Computed values

B3-type Al0.83Sc0.17N with Ga at 8.33% cation-site occupancy, stress-free, Al36Sc8Ga4N48 SQS supercell, one configuration by r2SCAN+rVV10 (remark: not checked against measurements) -> energy relative to the wurtzite phase 69.2 meV per formula unit
layered hexagonal (held flat) Ga0.75Sc0.25N with La on 16.7% of the cation sites, stress-free, one quasi-random Ga28Sc12La8N48 cell by DFT-PBEsol (remark: not checked against measurements) -> energy relative to the wurtzite phase 189.5 meV per formula unit
Mg/Ti co-substituted AlN in the layered hexagonal phase, kept flat, with cation-site fractions of 12.5% and 12.5%, respectively, stress-free, Al36Mg6Ti6N48 SQS supercell, one configuration by HSE06 on r2SCAN+rVV10 geometries (remark: not checked against measurements) -> energy relative to the wurtzite phase 98.2 meV per formula unit
rock salt-type AlN:Zn,V (4.17% Zn, 2.08% V, relative to all cations), stress-free, Al45Zn2VN48 SQS supercell, one configuration by DFT (LDA) (remark: the same calculation in r2SCAN+rVV10 missed its lab check) -> energy relative to the wurtzite phase 211.0 meV per formula unit
zinc blende GaN with Be on 12.5% of the cation sites and compensating vacancies on 4.17% of the N sites, stress-free, one quasi-random Ga42Be6N46 cell by r2SCAN+rVV10 (remark: not checked against measurements) -> energy relative to the wurtzite phase 36.5 meV per formula unit
halite-type GaN with lutetium replacing 50% of the host cations, stress-free, Ga24Lu24N48 SQS supercell, one configuration by DFT (LDA) (remark: the same calculation in r2SCAN+rVV10 missed its lab check) -> energy relative to the wurtzite phase 203.9 meV per formula unit
rock salt AlN with In on 25% of the cation sites, stress-free, one quasi-random Al36In12N48 cell by r2SCAN+rVV10 (remark: this method missed its lab check) -> energy relative to the wurtzite phase 518.2 meV per formula unit
AlN with 8.33% cation-site Dy doping in the layered-hexagonal (h-BN-type) phase, layers held planar, stress-free, Al44Dy4N48 SQS supercell, one configuration by DFT (r2SCAN) (remark: not checked against measurements) -> energy relative to the wurtzite phase 232.9 meV per formula unit
B3-type GaN with In at 33.3% cation-site occupancy, stress-free, Ga32In16N48 SQS supercell, one configuration by DFT (LDA) (remark: not checked against measurements) -> energy relative to the wurtzite phase 8.0 meV per formula unit
zinc blende AlN with Mg on 4.17% of the cation sites and Zr on 4.17% of the cation sites, stress-free, one quasi-random Al44Mg2Zr2N48 cell by DFT (LDA) (remark: not checked against measurements) -> energy relative to the wurtzite phase 63.1 meV per formula unit
germanium-doped, cation-deficient GaN, hexagonal BN-like polymorph with planarity enforced, 6.25% dopant and 2.08% compensating vacancies on cation sites, stress-free, Ga44Ge3N48 SQS supercell, one configuration by HSE06 on r2SCAN+rVV10 geometries (remark: not checked against measurements) -> energy relative to the wurtzite phase 452.3 meV per formula unit
rock salt AlN with Zn on 25% of the cation sites and V on 12.5% of the cation sites, stress-free, one quasi-random Al30Zn12V6N48 cell by DFT (r2SCAN) (remark: the same calculation in r2SCAN+rVV10 missed its lab check) -> energy relative to the wurtzite phase 378.4 meV per formula unit
ZB Zn0.67Mg0.33O containing yttrium dopants on 8.33% of cation sites and compensating cation vacancies at a site fraction of 4.17%, stress-free, Zn26Mg16Y4O48 SQS supercell, one configuration by DFT (LDA) (remark: not checked against measurements) -> energy relative to the wurtzite phase 25.3 meV per formula unit
planar-constrained layered hexagonal phase of AlN with 4.17% of the cations replaced by Be and 4.17% of the anions by O, stress-free, Al46Be2N46O2 SQS supercell, one configuration by DFT (r2SCAN) (remark: not checked against measurements) -> energy relative to the wurtzite phase 232.8 meV per formula unit
zinc blende Al0.67Sc0.33N with Hf on 6.25% of the cation sites and compensating vacancies on 2.08% of the cation sites, stress-free, one quasi-random Al28Sc16Hf3N48 cell by r2SCAN+rVV10 (remark: not checked against measurements) -> energy relative to the wurtzite phase 143.9 meV per formula unit
Ca/Si co-substituted AlN in the layered hexagonal phase, kept flat, with cation-site fractions of 12.5% and 12.5%, respectively, stress-free, Al36Ca6Si6N48 SQS supercell, one configuration by DFT (LDA) (remark: not checked against measurements) -> energy relative to the wurtzite phase 221.3 meV per formula unit